crystal; symmetry; system; method; result
In3Ga3PAs5; P3m1; C substituting for As (site 2 of 5), 6.67% C; PBE; "cell length a 4.128 Å; lattice constant c 20.54 Å; ⟨d⟩ from the doped site to its 4 NNs 2.171 Å; change in average atomic volume -3.512 %"
Cd2ZnSeTe2; #44; Mg_{Zn}, 1-in-5 replacement; PBEsol; "cell length a 4.399 Å; cell parameter along the b axis 4.423 Å; lattice constant c 18.71 Å; ⟨d⟩ from the doped site to its 4 NNs 2.700 Å; change in average atomic volume 1.052 %"